Computed values

At the r²SCAN level, a dilute Ge solute in MnP-type NiSi (space group Pnma) (remark: it replaces Si) shows a ΔH_soln (at solute saturation) of 0.21 eV and a relaxation volume ΔV_rel of 2.5 Å³ per solute atom.
According to r²SCAN, a dilute solid solution of silicon in Mg17Al12 (space group I-43m, no. 217) (remark: it replaces Al) has a ΔH_soln (at solute saturation) of 0.81 eV and a relaxation volume ΔV_rel of -3.9 Å³ per solute atom.
At the r²SCAN level, a dilute solid solution of silver in Ti3SiN (space group Cmcm, no. 63) (remark: it replaces Si) shows a ΔH_soln (at solute saturation) of 0.64 eV and a relaxation volume ΔV_rel of 6.2 Å³ per solute atom.
At the r²SCAN level, a dilute solid solution of zirconium in WFe2P12 (space group Pbcn, no. 60) (remark: it replaces W) shows a ΔH_soln (at solute saturation) of 0.70 eV and a relaxation volume ΔV_rel of 14.9 Å³ per solute atom.
According to r²SCAN, a dilute solid solution of selenium in Co3NiSi8 (space group Pm-3m, no. 221) (remark: it replaces Si) has a ΔH_soln (at solute saturation) of 1.96 eV, a relaxation volume ΔV_rel of 5.2 Å³ per solute atom and a vacancy–solute binding energy at the most strongly binding neighbor site of 0.67 eV.
According to r²SCAN, a dilute solid solution of tantalum in Hf2Si (space group I4/mcm, no. 140) (remark: it replaces Hf) has a ΔH_soln (at solute saturation) of 0.11 eV and a relaxation volume ΔV_rel of -4.9 Å³ per solute atom.
According to r²SCAN, a dilute solid solution of cobalt in Hf3AlN (space group Cmcm, no. 63) (remark: it replaces Al) has a ΔH_soln (at solute saturation) of 0.63 eV, a relaxation volume ΔV_rel of -4.1 Å³ per solute atom and a μ_solute of 1.4 μ_B.
According to r²SCAN, a dilute solid solution of tellurium in L12 TiAl3 (remark: it replaces Ti) has a ΔH_soln (at solute saturation) of 3.26 eV, a relaxation volume ΔV_rel of 14.7 Å³ per solute atom and a vacancy–solute binding energy at the most strongly binding neighbor site of -0.42 eV.
At the r²SCAN level, a dilute solid solution of barium in SrCo2Ge2 (space group I4/mmm, no. 139) (remark: it replaces Sr) shows a ΔH_soln (at solute saturation) of 0.52 eV and a relaxation volume ΔV_rel of 9.0 Å³ per solute atom.
At the r²SCAN level, a dilute Si solute in Hf2PdSb3 (space group P-4m2) (remark: it replaces Pd) shows a ΔH_soln (at solute saturation) of -0.46 eV and a relaxation volume ΔV_rel of -2.6 Å³ per solute atom.
According to r²SCAN, a dilute solid solution of nickel in Cr2AlC MAX phase (remark: it replaces Al) has a ΔH_soln (at solute saturation) of 1.23 eV, a relaxation volume ΔV_rel of -2.3 Å³ per solute atom and a μ_solute of 0.4 μ_B.
According to r²SCAN, a dilute solid solution of hafnium in Sr2AuN (space group Cmcm, no. 63) (remark: it replaces Sr) has a ΔH_soln (at solute saturation) of 0.07 eV and a relaxation volume ΔV_rel of -12.0 Å³ per solute atom.
At the r²SCAN level, a dilute P solute in MnGe (space group P213) (remark: it replaces Ge) shows a ΔH_soln (at solute saturation) of 0.61 eV and a relaxation volume ΔV_rel of -4.4 Å³ per solute atom.
According to r²SCAN, a dilute Sn solute in α-MoSi2 (space group I4/mmm) (remark: it replaces Si) has a ΔH_soln (at solute saturation) of 1.56 eV and a relaxation volume ΔV_rel of 9.4 Å³ per solute atom.
According to r²SCAN, a dilute solid solution of cobalt in epsilon-Fe2N (remark: it replaces Fe) has a ΔH_soln (at solute saturation) of 0.59 eV, a relaxation volume ΔV_rel of -0.7 Å³ per solute atom and a μ_solute of -1.1 μ_B.
According to r²SCAN, a dilute Cu solute in Ti3AlC (space group Pm-3m) (remark: it replaces Al) has a ΔH_soln (at solute saturation) of 0.24 eV, a relaxation volume ΔV_rel of -2.3 Å³ per solute atom and a vacancy–solute binding energy at the most strongly binding neighbor site of -0.21 eV.
At the r²SCAN level, a dilute As solute in ThCr2Si2-type SrCo2Si2 (space group I4/mmm) (remark: it replaces Si) shows a ΔH_soln (at solute saturation) of 1.53 eV and a relaxation volume ΔV_rel of 1.4 Å³ per solute atom.
At the r²SCAN level, a dilute solid solution of copper in WC-type NbN (space group P-6m2, no. 187) (remark: it replaces Nb) shows a ΔH_soln (at solute saturation) of 2.56 eV and a relaxation volume ΔV_rel of -2.3 Å³ per solute atom.
According to r²SCAN, a dilute solid solution of barium in Cr2GaC (space group P6_3/mmc, no. 194) (remark: it replaces Cr) has a ΔH_soln (at solute saturation) of 4.38 eV and a relaxation volume ΔV_rel of 22.8 Å³ per solute atom.
At the r²SCAN level, a dilute Ag solute in Ni2GeSi (space group P21/m) (remark: it replaces Ge) shows a ΔH_soln (at solute saturation) of 1.18 eV and a relaxation volume ΔV_rel of 3.0 Å³ per solute atom.
At the r²SCAN level, a dilute solid solution of manganese in V5Se4 (space group C2/m, no. 12) (remark: it replaces V) shows a ΔH_soln (at solute saturation) of 0.71 eV, a relaxation volume ΔV_rel of 1.5 Å³ per solute atom and a μ_solute of 4.0 μ_B.
According to r²SCAN, a dilute Ru solute in δ-AuSn (space group P63/mmc) (remark: it replaces Au) has a ΔH_soln (at solute saturation) of 0.21 eV and a relaxation volume ΔV_rel of -11.3 Å³ per solute atom.
According to r²SCAN, a dilute Zr solute in WGe2 (space group Pnma) (remark: it replaces W) has a ΔH_soln (at solute saturation) of 0.93 eV and a relaxation volume ΔV_rel of 8.1 Å³ per solute atom.
According to r²SCAN, a dilute solid solution of silicon in D0a Cu3Al (remark: it replaces Al) has a ΔH_soln (at solute saturation) of 0.11 eV and a relaxation volume ΔV_rel of -1.8 Å³ per solute atom.
According to r²SCAN, a dilute Sn solute in NiRhP (space group P4/nmm) (remark: it replaces P) has a ΔH_soln (at solute saturation) of 0.98 eV and a relaxation volume ΔV_rel of 10.5 Å³ per solute atom.
At the r²SCAN level, a dilute solid solution of copper in MoCoB (space group Pnma, no. 62) (remark: it replaces Co) shows a ΔH_soln (at solute saturation) of 0.89 eV and a relaxation volume ΔV_rel of 1.5 Å³ per solute atom.
According to r²SCAN, a dilute solid solution of phosphorus in Ti4GeSi7 (space group P-1, no. 2) (remark: it replaces Ge) has a ΔH_soln (at solute saturation) of 0.71 eV and a relaxation volume ΔV_rel of -3.6 Å³ per solute atom.
According to r²SCAN, a dilute solid solution of selenium in EuZn2Ge2 (space group P4/nmm, no. 129) (remark: it replaces Ge) has a ΔH_soln (at solute saturation) of 1.98 eV and a relaxation volume ΔV_rel of 10.9 Å³ per solute atom.
According to r²SCAN, a dilute boron atom occupying a silicon lattice site (B_Si) in G-phase Ti6Ni16Si7 has a ΔH_soln (at solute saturation) of 0.56 eV and a relaxation volume ΔV_rel of -7.6 Å³ per solute atom.
According to r²SCAN, a dilute solid solution of copper in Co2B (space group I4/mcm, no. 140) (remark: it replaces Co) has a ΔH_soln (at solute saturation) of 0.74 eV and a relaxation volume ΔV_rel of 0.8 Å³ per solute atom.
According to r²SCAN, a dilute solid solution of arsenic in Pt2Si (space group I4/mmm, no. 139) (remark: it replaces Si) has a ΔH_soln (at solute saturation) of 0.95 eV and a relaxation volume ΔV_rel of 4.8 Å³ per solute atom.
At the r²SCAN level, a dilute V solute in rock-salt ScSe (space group Fm-3m) (remark: it replaces Sc) shows a ΔH_soln (at solute saturation) of 1.67 eV, a relaxation volume ΔV_rel of -1.8 Å³ per solute atom and a μ_solute of 2.5 μ_B.